Calculated properties

formula  symmetry  system  functional  result
intermetallic CaAg₆Al₄  P6̄m2  -  r²SCAN  electric field gradient V_zz at Ca -0.97 ×10²¹ V/m²; Ca-site field-gradient asymmetry parameter 0.00; absolute value of the nuclear quadrupole coupling constant of calcium 0.954 MHz; maximum calcium nuclear quadrupole resonance (NQR) frequency 0.204 MHz
scandium titanium tin nitride (ScTi₃Sn₂N₂)  P3m1  -  r²SCAN  ε_2 at 0.5 eV excluding the intraband (Drude) term 60; ε_2 at 0.75 eV excluding the intraband (Drude) term 37; ε_2 at 1 eV excluding the intraband (Drude) term 22; ε_2 at 1.25 eV excluding the intraband (Drude) term 24; ε_2 at 1.5 eV excluding the intraband (Drude) term 21; ε_2 at 2 eV excluding the intraband (Drude) term 18
chromium nitride (Cr₂N)  P3̄1m  -  r²SCAN  largest on-site spin moment (sphere-integrated) 1.99 μB
tantalum chromium gallium carbide (TaCr₃Ga₂C₂)  P3m1  -  r²SCAN  ε_2 at 3 eV excluding the intraband (Drude) term 15; ε_2 at 5 eV excluding the intraband (Drude) term 14
intermetallic VRe  Pm3̄m  -  r²SCAN  V 3d partial density of states at the Fermi level per eV per V atom 0.35; Re 5d partial density of states at the Fermi level per eV per Re atom 0.39
Mg2TcGa3  R-3m  -  r²SCAN  Tc 4d orbital occupancy per atom 6.5; occupied Tc 4d band centre relative to E_F -2.19 eV; Ga 4s orbital occupancy per atom 1.2; occupied Ga 4s band centre relative to E_F -6.97 eV; Ga 4p orbital occupancy per atom 2.6; occupied Ga 4p band centre relative to E_F -3.90 eV
GdWO4I  C2/m  -  HSE  theoretical energy gap 1.96 eV
intermetallic Ba₃Ga₂Sn₇  P2/m  -  r²SCAN  Fermi-level density of states 0.45 per eV per atom
SrBiCoRuO6  Pc  -  r2SCAN+U  energy separation to the next valence band of the same spin 0.11 eV
KCuMnSe₂S  Cmcm  -  r²SCAN  plasma energy 2.18 eV; Fermi-surface rms average of v_F 3.40 ×10⁵ m/s; bulk resistivity × electron mean free path 36.6 ×10⁻¹⁶ Ω m²; minimum plasma energy ħω_p 1.17 eV; max. plasma freq. 2.79 eV; ρ × λ (best axis) 22.9 ×10⁻¹⁶ Ω m²
intermetallic Ti₆Co₇Ga₁₆  I4/mmm  -  r²SCAN  normalized volume derivative of the magnetic moment, (V/M)(dM/dV) 11.0
ordered Ni₃Ga₀.₇₅Al₀.₂₅  P4/mmm  -  r²SCAN  cell volume per atom 11.1 Å^3/atom
ordered Hf₀.₁₂₅Zr₀.₇₅Ti₀.₁₂₅  Amm2  -  r²SCAN  nearest-neighbour Zr–Ti distance 3.12 Å; nearest-neighbour Hf–Zr distance 3.13 Å; shortest Zr–Zr distance 3.14 Å
cesium mercury zinc selenide (Cs₂HgZn₂Se₄)  C2/m  -  r2SCAN+rVV10  hole effective mass along the b axis 0.30 m_0; hole effective mass at 21° from the c* axis 14 m_0; [101̄] hole mass 47 m_0
barium dysprosium cobalt oxide (BaDy₂CoO₅)  Immm  -  r2SCAN+U  modulus of rigidity (G) 71.6 GPa; elastic modulus 185 GPa; Poisson ratio 0.29; theoretical density 8.05 g/cc; modulus of hydrostatic compression 145 GPa; A^U 0.76
nickel manganese fluoride (Ni₂MnF₆)  P3̄1m  -  r2SCAN+U  Ni magnetic moment -1.74 μB; Mn magnetic moment 4.29 μB; F magnetic moment -0.04 μB
intermetallic Co₇Al₁₂  P1̄  -  r²SCAN  mean Co Bader volume 22.5 Å3; mean Al Bader volume 7.2 Å3
intermetallic HfCu₈Au₃  R3m  -  r²SCAN  Hf 5d partial density of states at the Fermi level per eV per Hf atom 0.79; Cu 3d partial density of states at the Fermi level per eV per Cu atom 0.10; Au 5d partial density of states at the Fermi level per eV per Au atom 0.070
Sn₂SiSe₄  P2₁/m  -  r2SCAN+rVV10  theoretical energy gap 1.05 eV
manganese palladium rhodium oxide (MnPdRhO₆)  P3̄1c  -  r²SCAN  electric field gradient V_zz at O -12.1 ×10²¹ V/m²; O-site field-gradient asymmetry parameter 0.45; absolute value of the nuclear quadrupole coupling constant of oxygen 7.50 MHz; maximum oxygen nuclear quadrupole resonance (NQR) frequency 2.17 MHz
intermetallic ScTi₂Mo  P4/mmm  -  r²SCAN  magnetization 0.23 T; spin polarisation at the Fermi level 37 %
gadolinium zinc aluminum sulfide (Gd₃ZnAlS₇)  P6₃  155Gd Mössbauer spectrum  r²SCAN  Gd IS (vs. SmPd₃ source) 0.58 mm/s; gadolinium nuclear quadrupole coupling e²Qq -4.59 mm/s; electric field gradient V_zz at Gd -10.4 ×10²¹ V/m²; Gd-site field-gradient asymmetry parameter 0.16
rubidium indium telluride (RbInTe₂)  I4/mcm  -  r2SCAN+rVV10 shifted to the HSE06 gap  refractive index at 589 nm (E ⊥ c) 2.75; RI at 589 nm (along c) 3.09
MnTeCl₆  C2/m  -  r2SCAN+U+rVV10 shifted to the HSE06 gap  n_∞ 2.10; high-frequency dielectric constant 4.42; 589 nm refractive index 2.23; zero-frequency electronic birefringence Δn(0) 0.145; refractive-index anisotropy at 589 nm 0.151; Abbe value 11